First-principles data

formula & symmetry & system & functional & mean radial displacement of the defect's first coordination shell (positive outward) [Å] & largest host-atom relaxation distance [Å] \\
\hline
monoclinic Cd2Hg2Se3Te & Pm & neutral vacant Te site (VTe), 32-atom cell & GGA-PBEsol & -0.105 & 0.881 \\
CdZn3S2Se2 & Cmm2 & neutral S vacancy, 32-atom cell & GGA-PBEsol & -0.175 & 0.950 \\
wurtzite GaP & P63mc & neutral P vacancy, 36-atom cell & GGA-PBE & -0.150 & 0.202 \\
monoclinic In2Ga2AlP5 & Cm & neutral In on the Ga site (InGa) (site 1 of 2), 30-atom cell & GGA-PBEsol & 0.137 & 0.142 \\
CoNiSi4 & P4/mmm & neutral Si vacancy, 24-atom cell & r²SCAN & -0.002 & 0.036 \\
triclinic Cu2Al3 & P-1 & neutral Al on the Cu site (AlCu), 35-atom cell & GGA-PBEsol & 0.037 & 0.149 \\
Zr2Ta5C7 & P-1 & neutral C vacancy (site 3 of 4), 28-atom cell & GGA-PBEsol & 0.076 & 0.118 \\
trigonal GaAl2As3 & P3m1 & neutral As on the Ga site (AsGa), 24-atom cell & r²SCAN & 0.133 & 0.185 \\
HfTaSi2 & R-3m & neutral Hf vacancy, 28-atom cell & GGA-PBEsol & -0.442 & 0.621 \\
monoclinic PdSeS & P2_1/c & neutral vacant S site (VS), 24-atom cell & rVV10 & -0.079 & 0.372 \\
tetragonal ScAlN2 & P4/mmm & neutral vacant N site (VN) (next to 2 Al and 4 Sc), 32-atom cell & GGA-PBEsol & 0.054 & 0.110 \\
Ti2TaRuAl8 & Amm2 & neutral Al-on-Ti antisite (site 1 of 2), 36-atom cell & GGA-PBE & -0.004 & 0.064 \\
rhombohedral BaSrTi2O6 & R3m & neutral vacant Ti site (VTi) (site 1 of 2), 30-atom cell & GGA-PBEsol & 0.165 & 0.358 \\
rhombohedral Ga5AlAs6 & R3 & neutral Al on the As site (AlAs) (site 4 of 4), 24-atom cell & GGA-PBEsol & 0.040 & 0.140 \\
orthorhombic CuTaO3 & Cmcm & neutral vacant O site (VO) (2-fold site), 30-atom cell & GGA-PBE & 0.125 & 0.366 \\
delafossite CuInO2 & R-3m & neutral vacant In site (VIn), 28-atom cell & GGA-PBEsol & 0.252 & 0.255 \\
tetragonal Hf3ZrO8 & I-42m & neutral vacant O site (VO) (10-fold site), 24-atom cell & GGA-PBEsol & -0.049 & 0.145 \\
L12 ScIn3 & - & neutral In on the Sc site (InSc), 32-atom cell & GGA-PBEsol & 0.024 & 0.024 \\
monoclinic ZrTi3O8 & Pm & neutral vacant O site (VO) (site 6 of 8), 24-atom cell & GGA-PBEsol & -0.117 & 0.403 \\
rhombohedral Ru4GeSi3 & R3 & neutral Ge on the Si site (GeSi), 32-atom cell & DFT-LDA & 0.019 & 0.052 \\
trigonal TiMoS2Se2 & P3m1 & neutral S on the Se site (SSe) (next to 3 Ti), 24-atom cell & r2SCAN+rVV10 & -0.034 & 0.036 \\
tetragonal CsAgO & I4/mmm & neutral vacant O site (VO), 36-atom cell & GGA-PBE & -0.043 & 0.188 \\
trigonal SrAlGeH & P3m1 & neutral vacant Al site (VAl), 36-atom cell & r²SCAN & 1.008 & 1.008 \\
tetragonal Zn2SSe & P-4m2 & neutral vacant S site (VS), 32-atom cell & r²SCAN & -0.223 & 0.597 \\
monoclinic Hf2Zr2TiN5 & C2/m & neutral vacant Hf site (VHf), 30-atom cell & r²SCAN & 0.118 & 0.165 \\
NaCl-type SnSe & - & neutral Se on the Sn site (SeSn), 32-atom cell & GGA-PBEsol & 0.055 & 0.055 \\
trigonal PtSeTe & P3m1 & neutral Te on the Pt site (TePt), 27-atom cell & GGA-PBE & 0.238 & 0.366 \\
Zn6S5Se & Cm & neutral Se-on-S antisite (site 2 of 5), 24-atom cell & GGA-PBE & 0.076 & 0.091 \\
tetragonal MgCd2STe2 & I-4m2 & neutral vacant Cd site (VCd), 30-atom cell & GGA-PBE & -0.327 & 0.832 \\
In3Al5N8 & Pm & neutral N vacancy (site 6 of 8), 32-atom cell & r²SCAN & 0.032 & 0.426 \\
fluorite-type CoSi2 & - & neutral vacant Si site (VSi), 24-atom cell & GGA-PBEsol & -0.017 & 0.017 \\
monoclinic SnGeSSe & Pm & neutral vacant S site (VS) (next to 3 Sn), 32-atom cell & rev-vdW-DF2 & -0.301 & 0.439 \\